First-principles data

| crystal | case | method | remark | result |
|---|---|---|---|---|
| adsorbed N₂H₄ on Mo(111) | - | RPBE//rev-vdW-DF2 | the same calculation in rev-vdW-DF2 missed its lab check | E_ads (negative if bound) -0.70 eV; energy of formation from NH₃(g) and H₂(g) 1.31 eV |
| ZnMe2 adsorbed on bare monoclinic ZrO2(-111) | coverage 0.75 per nm², intact | r²SCAN+rVV10 | not checked against measurements | adsorption energy E_ads (negative = exothermic) -1.22 eV |
| aniline adsorbed on bare hexagonal La2O3(0001) | not dissociated, surface concentration 0.83E14 cm-2 | r²SCAN+rVV10 | - | adsorption energy E_ads (negative = exothermic) -1.16 eV |
| adsorbed CHCNH₂ on Co(0001) | - | RPBE//rev-vdW-DF2 | the same calculation in rev-vdW-DF2 missed its lab check | E_ads (negative if bound) -2.11 eV; formation energy (gas-phase references: CH₄, NH₃, H₂) 3.15 eV |
| cyclic CH₂CH₂CH₂CH₂CHCH adsorbed on the Si-terminated TiSi(210) surface (lattice parameters b < c < a) | - | r²SCAN+rVV10//rev-vdW-DF2 | the same calculation in rev-vdW-DF2 missed its lab check | E_ads (negative if bound) -0.87 eV; energy of formation from CH₄(g) and H₂(g) 5.04 eV |
| acetic acid adsorbed on a free monolayer of WSe2 | not dissociated, surface concentration 0.66E14 cm-2 | rev-vdW-DF2//r²SCAN+rVV10 | not checked against measurements | adsorption energy E_ads (negative = exothermic) -0.27 eV |
| C₂H₄ adsorbate on a clean RuAl(110) substrate | not dissociated, surface concentration 1.00E14 cm-2 | vdW-DF2 | the same calculation in r2SCAN+rVV10 missed its lab check | adsorption energy E_ads (negative = exothermic) -0.67 eV |
| aminated m-HfO₂(001) (3.8 bridging NH₂, 3.8 bridging OH per nm²) with adsorbed H₂O | not dissociated, surface concentration 0.95E14 cm-2 | HSE06-D3//r²SCAN+rVV10 | not checked against measurements; the surface is metastable, as it has a lower form; at best metastable, as a reacted form is lower in r2SCAN+rVV10 | adsorption energy E_ads (negative = exothermic) -0.78 eV |
| N₂O/Si(111):H, with each top-layer Si bonded to a single H | not dissociated, surface concentration 0.87E14 cm-2 | ωB97M-V//r²SCAN+rVV10 | not checked against measurements; at best metastable, as a reacted form is lower in r2SCAN+rVV10 | adsorption energy E_ads (negative = exothermic) -0.16 eV |
| cyclo[CH2CH2CH2CH2CH2CH2] adsorbed on Al-terminated γ-TiAl(110) | - | RPBE//rev-vdW-DF2 | the same calculation in rev-vdW-DF2 missed its lab check | E_ads (negative if bound) 0.17 eV; energy of formation from CH₄(g) and H₂(g) 4.88 eV |
| HfCl₄(ads) on a-InGaZnO₄, OH site density 6.9 /nm² | not dissociated, surface concentration 0.86E14 cm-2 | RPBE-D3//r²SCAN+rVV10 | not checked against measurements; one small patch, and a learned potential made the glass; the surface is metastable, as it has a lower form; a bond of the surface opens | adsorption energy E_ads (negative = exothermic) -2.42 eV |
| tris(N,N'-diisopropylformamidinato)yttrium adsorbed on α-cristobalite SiO2(101) with 4.9 single silanols per nm² | not dissociated, surface concentration 0.61E14 cm-2 | r²SCAN+rVV10 | this method missed its lab check | adsorption energy E_ads (negative = exothermic) -1.21 eV |
| CF₂ adsorption on TiN(111) carrying a complete O overlayer in the positions of the next N plane | not dissociated, surface concentration 1.08E14 cm-2 | rev-vdW-DF2 | not checked against measurements; an idealized termination | adsorption energy E_ads (negative = exothermic) -0.68 eV |
| cyclo[C(CHCH3)CHCHCHCH] adsorbed on Al/Ni-terminated NiAl(110) precovered with 2.1 I per nm² | periodic surface cell of 0.94 square nanometres | r²SCAN+rVV10//rev-vdW-DF2 | the same calculation in rev-vdW-DF2 missed its lab check on clean surfaces | E_ads (negative if bound) -1.72 eV; ΔE_ads relative to the clean surface (positive = weaker adsorption) -0.11 eV |
| adsorbed CH₃CCH on Si-terminated Mo₅Si₃(110) | - | RPBE//rev-vdW-DF2 | the same calculation in rev-vdW-DF2 missed its lab check | E_ads (negative if bound) -1.80 eV; energy of formation from CH₄(g) and H₂(g) 3.17 eV |
| (CH₃)₃CNH₂ on Mo/N-terminated β-Mo₂N(001) | - | RPBE//rev-vdW-DF2 | the same calculation in rev-vdW-DF2 missed its lab check | E_ads (negative if bound) -0.46 eV; formation energy (gas-phase references: CH₄, NH₃, H₂) 2.86 eV |
| atomic H adsorbed on hydroxylated α-Al2O3(0001), with 15.3 bridging OH per nm² | adsorbate density 0.73 nm^-2 | RPBE-D3//r²SCAN+rVV10 | not checked against measurements | adsorption energy E_ads (negative = exothermic) -0.12 eV; ΔE_ads relative to ½ H₂(g) 2.17 eV |
| NH2 adsorbed on bare β-Si3N4(0001) | coverage 0.67 per nm², intact | ωB97M-V//r²SCAN+rVV10 | not checked against measurements; the surface is metastable, as it has a lower form | adsorption energy E_ads (negative = exothermic) -3.32 eV |
| AlMe3 adsorbed on a free monolayer of h-BN | not dissociated, surface concentration 0.74E14 cm-2 | CCSD(T)-corrected RPA+rSE//r²SCAN+rVV10 | not checked against measurements; counts from the monomer, though the vapour can be largely dimers | adsorption energy E_ads (negative = exothermic) -0.51 eV |
| H adatom on Cl-terminated Ge(111) (one Cl per top-layer Ge atom) | adsorbate density 0.80 nm^-2 | RPBE-D3//r²SCAN+rVV10 | not checked against measurements; distant slab atoms move, so it may depend on the cell's size; at best metastable, as a reacted form is lower in r2SCAN+rVV10 | adsorption energy E_ads (negative = exothermic) -0.58 eV; ΔE_ads relative to ½ H₂(g) 1.71 eV |
| CH₃ adsorbate on Ir(111) with an existing adlayer of 1.9 C5H4Me per nm² | periodic surface cell of 1.61 square nanometres | optB88-vdW//rev-vdW-DF2 | the same calculation in rev-vdW-DF2 missed its lab check on clean surfaces | E_ads (negative if bound) -2.24 eV |
| Hf(NMe2)4 adsorbed on GaN(0001), with NH2 on three in four of the top Ga atoms and NH3 on the rest | not dissociated, surface concentration 0.95E14 cm-2 | RPBE-D3//r²SCAN+rVV10 | not checked against measurements; the slab has an unscreened polarization field | adsorption energy E_ads (negative = exothermic) -0.71 eV |
| MoOCl on tetragonal MoSi₂(112) with Si termination | - | RPBE//rev-vdW-DF2 | the same calculation in rev-vdW-DF2 missed its lab check | E_ads (negative if bound) -4.57 eV; ΔE_form (ref. Mo(s), HCl(g), H₂O(g), H₂(g)) -1.82 eV |
| CH3NH2 adsorbed on Ru(0001) | - | rev-vdW-DF2 | this method missed its lab check | E_ads (negative if bound) -1.38 eV; formation energy (gas-phase references: CH₄, NH₃, H₂) -0.34 eV |